Computed values

We ran r²SCAN on RbZn₂(BO₃)Br₂ [R32, rhombohedral] (remark: signs depend on the cell's orientation) and found that its piezoelectric stress constant (e11) is 0.12 C m⁻² and its piezoelectric stress constant (e14) is -0.01 C m⁻².
We ran HSE06+SOC on In₅SnSb₃Te [P1, triclinic] and found that its undoped electrical conductivity over relaxation time along the best-conducting direction at 300 K is 0.088 ×10¹⁸ per Ω m s, its undoped electrical conductivity over relaxation time along the best-conducting direction at 600 K is 0.58 ×10¹⁸ per Ω m s, its undoped electrical conductivity over relaxation time along the best-conducting direction at 900 K is 1.3 ×10¹⁸ per Ω m s, its undoped conductivity-to-relaxation-time ratio in the second most conductive principal direction at 300 K is 0.085 ×10¹⁸ per Ω m s, its undoped conductivity-to-relaxation-time ratio in the second most conductive principal direction at 600 K is 0.55 ×10¹⁸ per Ω m s and its undoped conductivity-to-relaxation-time ratio in the second most conductive principal direction at 900 K is 1.2 ×10¹⁸ per Ω m s.